First-principles data

crystal; symmetry; functional; calculated direct band gap [eV]; observed
calcium titanium oxide (CaTiO3); P4mm; HSE06; 4.512; CaTiO3 (orthorhombic perovskite, Pnma): smallest direct gap = 3.5 eV (Gamma-Gamma, approximate)